First-principles data

Task: estimate the PBEsol result for a single Co adatom on the Ta(110) surface alloy with 25 at.% Cr in the outermost layer (remark: functionals disagree on its spin; the added element's arrangement is assumed).
Answer: energy change on exchange with a top-layer atom 0.043 eV